DFT results

Task: estimate the r2SCAN result for MgZn4Ge (F-43m).
Answer: shortest Zn–Zn distance 2.58 Å, Mg–Zn nearest-neighbor distance 3.03 Å and Zn–Ge nearest-neighbor distance 3.03 Å

Task: estimate the r2SCAN result for ScZr (Pmmn).
Answer: shortest Zr–Zr distance 3.16 Å and Sc–Zr nearest-neighbor distance 3.17 Å

Q: What does r2SCAN+rVV10 give for Tl3Sc2InTe6 (C2/m)?
A: The Sc–Te nearest-neighbor distance is 2.95 Å, the In–Te nearest-neighbor distance is 2.99 Å and the Tl–Te nearest-neighbor distance is 3.38 Å.

Task: estimate the r2SCAN result for Ti3NiPt2GaAl2 (Amm2).
Answer: Ni–Al nearest-neighbor distance 2.43 Å, Ni–Ga nearest-neighbor distance 2.44 Å, Pt–Al nearest-neighbor distance 2.64 Å, Ti–Ni nearest-neighbor distance 2.69 Å and Ti–Pt nearest-neighbor distance 2.69 Å

Q: What does r2SCAN give for Nb5O12F (Pmma)?
A: The Nb–O nearest-neighbor distance is 1.90 Å and the Nb–F nearest-neighbor distance is 2.30 Å.

Task: estimate the r2SCAN result for La2PdPtCu (P2_1/m).
Answer: Pd–Cu nearest-neighbor distance 2.65 Å, Pt–Cu nearest-neighbor distance 2.74 Å and La–Pd nearest-neighbor distance 2.96 Å

Q: What does r2SCAN give for K4ReO5 (I4)?
A: The Re–O nearest-neighbor distance is 1.76 Å and the K–O nearest-neighbor distance is 2.61 Å.

Task: estimate the r2SCAN+rVV10 result for Tl4PbCl6 (R-3c).
Answer: Pb–Cl nearest-neighbor distance 2.86 Å and Tl–Cl nearest-neighbor distance 3.17 Å

Q: What does r2SCAN give for BaEuZr2O6 (P4/mmm)?
A: The Zr–O nearest-neighbor distance is 2.05 Å, the Eu–O nearest-neighbor distance is 2.91 Å and the Ba–O nearest-neighbor distance is 2.95 Å.

Task: estimate the r2SCAN result for SrSO4 (I4_1/a).
Answer: S–O nearest-neighbor distance 1.48 Å and Sr–O nearest-neighbor distance 2.62 Å

Task: estimate the r2SCAN+rVV10 result for Y4Te3Se2S2 (C2/m).
Answer: Y–S nearest-neighbor distance 2.73 Å, shortest Te–Te distance 2.79 Å, Y–Se nearest-neighbor distance 2.79 Å and Y–Te nearest-neighbor distance 3.08 Å

Task: estimate the r2SCAN result for CoNiZnSn (F-43m).
Answer: Co–Sn nearest-neighbor distance 2.60 Å, Co–Zn nearest-neighbor distance 2.60 Å and Ni–Zn nearest-neighbor distance 2.60 Å

Q: What does r2SCAN give for MgNi10P3 (Fm-3m)?
A: The Ni–P nearest-neighbor distance is 2.14 Å and the Mg–Ni nearest-neighbor distance is 2.55 Å.

Q: What does r2SCAN give for Gd3Mg3CuAl2 (P-62m)?
A: The Mg–Cu nearest-neighbor distance is 2.83 Å, the Mg–Al nearest-neighbor distance is 2.89 Å and the Gd–Cu nearest-neighbor distance is 3.03 Å.

Task: estimate the r2SCAN result for V4Ni2Rh3 (C2/m).
Answer: V–Rh nearest-neighbor distance 2.51 Å and V–Ni nearest-neighbor distance 2.56 Å

Q: What does r2SCAN give for Ba4Pd3 (I-43d)?
A: The Ba–Pd nearest-neighbor distance is 3.18 Å.

Q: What does r2SCAN give for BiP2O7 (P2_1/c)?
A: The P–O nearest-neighbor distance is 1.52 Å and the Bi–O nearest-neighbor distance is 2.21 Å.

Task: estimate the r2SCAN result for Sc2InGe (P2_1/m).
Answer: In–Ge nearest-neighbor distance 2.76 Å and Sc–Ge nearest-neighbor distance 2.81 Å

Task: estimate the r2SCAN result for Y3MgIr2PtZn2 (Amm2).
Answer: Mg–Pt nearest-neighbor distance 2.65 Å, Pt–Zn nearest-neighbor distance 2.66 Å, Ir–Zn nearest-neighbor distance 2.72 Å, Y–Pt nearest-neighbor distance 2.83 Å and Y–Ir nearest-neighbor distance 2.90 Å

Task: estimate the r2SCAN result for V5Se8 (C2/m).
Answer: V–Se nearest-neighbor distance 2.42 Å

Q: What does r2SCAN give for HoNiSi2 (Cmcm)?
A: The Ni–Si nearest-neighbor distance is 2.24 Å and the Ho–Si nearest-neighbor distance is 2.99 Å.

Q: What does r2SCAN give for Nb14RhPt (Cmmm)?
A: The Nb–Rh nearest-neighbor distance is 2.76 Å, the shortest Nb–Nb distance is 2.77 Å and the Nb–Pt nearest-neighbor distance is 2.79 Å.

Q: What does r2SCAN give for BaCrRuP2 (I-4m2)?
A: The Cr–P nearest-neighbor distance is 2.34 Å, the Ru–P nearest-neighbor distance is 2.34 Å and the Ba–P nearest-neighbor distance is 3.42 Å.

Task: estimate the r2SCAN result for Ta6W5Ge (Immm).
Answer: Ta–W nearest-neighbor distance 2.77 Å and Ta–Ge nearest-neighbor distance 2.81 Å

Q: What does r2SCAN give for Nb2Ga3Al4 (C2/m)?
A: The shortest Ga–Ga distance is 2.64 Å, the Nb–Ga nearest-neighbor distance is 2.67 Å and the shortest Al–Al distance is 2.70 Å.

Q: What does r2SCAN give for AcIrZn (P63/mmc)?
A: The Ir–Zn nearest-neighbor distance is 2.54 Å and the Ac–Ir nearest-neighbor distance is 3.30 Å.

Q: What does r2SCAN give for NbPd9Al2 (P4/mmm)?
A: The Pd–Al nearest-neighbor distance is 2.68 Å, the Nb–Pd nearest-neighbor distance is 2.75 Å and the shortest Pd–Pd distance is 2.75 Å.

Task: estimate the r2SCAN result for Mn4GaAlC2 (P-6m2).
Answer: Mn–C nearest-neighbor distance 1.98 Å, Mn–Ga nearest-neighbor distance 2.65 Å and Mn–Al nearest-neighbor distance 2.68 Å

Q: What does r2SCAN give for NiPd6In (P4/mmm)?
A: The Ni–Pd nearest-neighbor distance is 2.70 Å, the shortest Pd–Pd distance is 2.70 Å and the Pd–In nearest-neighbor distance is 2.78 Å.

Task: estimate the r2SCAN+rVV10 result for RbYCuBr6 (P1).
Answer: Cu–Br nearest-neighbor distance 2.44 Å, Y–Br nearest-neighbor distance 2.69 Å and Rb–Br nearest-neighbor distance 3.36 Å

Q: What does r2SCAN give for Zr5AuIn4 (P4/mmm)?
A: The Zr–Au nearest-neighbor distance is 2.97 Å and the Zr–In nearest-neighbor distance is 3.14 Å.

Task: estimate the r2SCAN result for LaZn3As3 (R-3).
Answer: Zn–As nearest-neighbor distance 2.51 Å and La–As nearest-neighbor distance 3.05 Å